Calculated properties

## TiCeN₂ (space group No. 62), wavelength: 5000, thickness: 10
r²SCAN, for the best-conducting or the mean polarisation results
remark: above a zero of ε1 at 0.32 eV that is too damped to count
energy of the first plasmon for the polarisation of highest conductivity or averaged over polarisations: 13.66 eV

## Rb₃C₆F₂ (space group No. 164)
r²SCAN, for the best-conducting or the mean polarisation results
energy of the first plasmon for the polarisation of highest conductivity or averaged over polarisations: 2.39 eV

## Cu₇S₃Cl₄ (space group No. 146)
r²SCAN, for the best-conducting or the mean polarisation results
energy of the first plasmon for the polarisation of highest conductivity or averaged over polarisations: 1.69 eV

## Sc₂SbBr₂ (space group No. 164)
r²SCAN, for the best-conducting or the mean polarisation results
remark: above a zero of ε1 at 1.22 eV that is too damped to count
energy of the first plasmon for the polarisation of highest conductivity or averaged over polarisations: 10.57 eV

## Nd₂LaCaTe₄ (space group No. 123)
r²SCAN, for the best-conducting or the mean polarisation results
remark: above a zero of ε1 at 1.93 eV that is too damped to count
energy of the first plasmon for the polarisation of highest conductivity or averaged over polarisations: 14.91 eV

## Cu₂Si₂As₃P (space group No. 31), wavelength: 633, thickness: 10
r²SCAN, for the best-conducting or the mean polarisation results
remark: above a zero of ε1 at 1.77 eV that is too damped to count
energy of the first plasmon for the polarisation of highest conductivity or averaged over polarisations: 17.47 eV

## NaAs (space group No. 71)
r²SCAN, for the best-conducting or the mean polarisation results
energy of the first plasmon for the polarisation of highest conductivity or averaged over polarisations: 4.73 eV

## NbTi₃Mg₈CO₇N₄ (space group No. 156)
r²SCAN, for the best-conducting or the mean polarisation results
energy of the first plasmon for the polarisation of highest conductivity or averaged over polarisations: 1.74 eV

## ScIr3B (space group Pm-3m)
r²SCAN, for the best-conducting or the mean polarisation results
remark: above a zero of ε1 at 0.79 eV that is too damped to count
energy of the first plasmon for the polarisation of highest conductivity or averaged over polarisations: 14.37 eV

## Co3NiSi4 (space group R3)
r²SCAN, for the best-conducting or the mean polarisation results
remark: above a zero of ε1 at 0.60 eV that is too damped to count
energy of the first plasmon for the polarisation of highest conductivity or averaged over polarisations: 22.08 eV

## Pd₆Ba₅ (space group No. 65)
r²SCAN, for the best-conducting or the mean polarisation results
remark: above a zero of ε1 at 0.34 eV that is too damped to count
energy of the first plasmon for the polarisation of highest conductivity or averaged over polarisations: 6.13 eV

## AsTe₃ (space group No. 166)
r²SCAN+rVV10, for the best-conducting or the mean polarisation results
energy of the first plasmon for the polarisation of highest conductivity or averaged over polarisations: 5.81 eV

## Li4YMg12Al12 (space group I-43m)
r²SCAN, for the best-conducting or the mean polarisation results
remark: above a zero of ε1 at 0.71 eV that is too damped to count
energy of the first plasmon for the polarisation of highest conductivity or averaged over polarisations: 12.99 eV

## MgAl2Zr7N11 (space group Cm)
r²SCAN, for the best-conducting or the mean polarisation results
remark: above a zero of ε1 at 1.68 eV that is too damped to count
energy of the first plasmon for the polarisation of highest conductivity or averaged over polarisations: 15.81 eV

## Hf₄CN₃ (space group No. 166)
r²SCAN, for the best-conducting or the mean polarisation results
remark: above a zero of ε1 at 2.47 eV that is too damped to count
energy of the first plasmon for the polarisation of highest conductivity or averaged over polarisations: 18.01 eV

## Sn₄HfIn₁₁O₂₄ (space group No. 5), wavelength: 633, thickness: 10
r²SCAN+rVV10, for the best-conducting or the mean polarisation results
energy of the first plasmon for the polarisation of highest conductivity or averaged over polarisations: 0.66 eV
threshold energy for interband transitions to give ε″ = 1 (most conductive or averaged polarisation): 1.29 eV